First-principles data

[r²SCAN with HSE06 band edges] Ba₂CaB₂O₆ (space group C2/m), N_O, Wyckoff position 8j (0.02, 0.28, 0.27): (0/+1) donor level above the valence band = 0.92 eV, donor ionization energy (0/+1) = 4.98 eV, acceptor ionization energy (−1/0) = 2.85 eV, (−1/0) acceptor level below the conduction band = 3.05 eV
[HSE] BaIn2O4 (space group P21/m), O vacancy, site 2e at 0.64 0.25 0.07 (remark: further charges may be stable): (+1/+2) double donor level above the valence band = 2.72 eV, (+1/+2) double donor level below the conduction band = 0.99 eV, (0/+1) donor level above the valence band = 2.84 eV, donor ionization energy (0/+1) = 0.86 eV